First-principles data

formula, space group, functional, result
BaZn2As2, Fddd, r2SCAN+rVV10 shifted to the HSE06 gap, "refractive index along the a axis at 589 nm 4.49; n (E ∥ b, λ = 589 nm) 4.26; refractive index at 589 nm for light polarized along c 4.73"
ZrPd6Au, P4/mmm, r2SCAN, N(E_F) 0.52 per eV per atom
Y2S, P-3m1, HSE06, calculated band gap 0.00 eV
MnCoSi2, P4/mmm, r2SCAN, magnetization M 0.04 μ_B/atom